First-principles data

the study of adsorption in HSE06 (starting from r²SCAN+rVV10's structures) run on Pt2SiP2Se(010) surface [Pca2_1], slab: large finished: ΔE_ads(NH3) at the HSE06 level = -1.13 eV
the study of adsorption in HSE06 (starting from r²SCAN's structures) run on CuFeS2 [Pna21], (100) surface, slab: large finished: ΔE_ads(NH3) at the HSE06 level = -1.34 eV
the study of adsorption in HSE06 (starting from r²SCAN's structures) run on RhBO3(10-14) surface [R-3c], slab: large finished: ΔE_ads(NH3) at the HSE06 level = -2.21 eV
the study of adsorption in HSE06 (starting from r²SCAN's structures) run on KNb8O14(0001) surface [P-3m1] finished: ΔE_ads(NH3) at the HSE06 level = -1.15 eV